Simulation summary

## Fe$_2$O$_3$H$_3$Cl in C2/m
r2SCAN+U results
valence band effective density of states N$_v$ at 300 K: 1.1e+21 cm⁻³
energy separation to the next valence band of the same spin: 0.34 eV
E$_{VBM}$ − E$_{VBM}$(opposite spin): 0.36 eV

## Bi$_5$SnLa$_6$ in C2/m
r2SCAN+rVV10 results
N(E$_F$) with SOC: 0.33 per eV per atom

## C$_9$H$_{10}$EuNO$_{12}$ in P$\bar{1}$
r2SCAN+rVV10 shifted to the HSE06 gap results
long-wavelength refractive index: 1.67
ion-clamped dielectric constant: 2.79
real refractive index (589 nm): 1.71
long-wavelength Δn: 0.204
refractive-index anisotropy at 589 nm: 0.237
Abbe number: 17

## Zr12ZnIn3 in P4/mmm
DFT (r2SCAN) results
remark: metallic, and in good metals electrons carry most of the heat
ratio of bulk modulus to shear modulus: 1.88
P-wave velocity V$_P$: 4.87 km/s
shear wave velocity: 2.72 km/s
v$_m$: 3.02 km/s
Debye characteristic temperature: 322 K
minimum lattice thermal conductivity κ$_{min}$: 0.73 W/mK

## ZnAuPd$_2$ in P4/mmm
DFT (r2SCAN) results
stiffness matrix element C$_{11}$: 203 GPa
stiffness matrix element C$_{12}$: 128 GPa
stiffness matrix element C$_{13}$: 155 GPa
stiffness matrix element C$_{33}$: 190 GPa
stiffness matrix element C$_{44}$: 79.8 GPa
stiffness matrix element C$_{66}$: 61.4 GPa

## Y3CuZn2 in Cmmm
DFT (r2SCAN) results
unscreened Drude plasma frequency ħω_p: 4.03 eV
unscreened plasma energy (minimum over polarisation directions): 3.88 eV
lowest plasmon frequency: 12.40 eV
fraction of incident sunlight absorbed by an opaque specimen: 46 %
visible transmittance T$_{vis}$ at a film thickness of 10 nm: 33 %
spectral width of the hyperbolic regime: 0.00 eV

## Al$_2$Fe$_3$Si$_4$ in Cmcm
DFT (r2SCAN) results
ratio of bulk modulus to shear modulus: 1.53
P-wave velocity V$_P$: 8.40 km/s
shear wave velocity: 4.96 km/s
v$_m$: 5.50 km/s
Debye characteristic temperature: 712 K
minimum lattice thermal conductivity κ$_{min}$: 1.9 W/mK

## Ag$_3$SiSe$_4$ in I$\bar{4}$2m
r2SCAN+rVV10 results
reflectivity for light of wavelength 450 nm: 23 %
reflectivity for light of wavelength 550 nm: 16 %
reflectivity for light of wavelength 633 nm: 12 %
reflectivity for light of wavelength 650 nm: 11 %